According to MS1, Au7Ag3 in C2/m, no. 12 (remark: doubtful: it includes the strain energy of another functional's geometry) has an E_f of -0.05 eV/atom.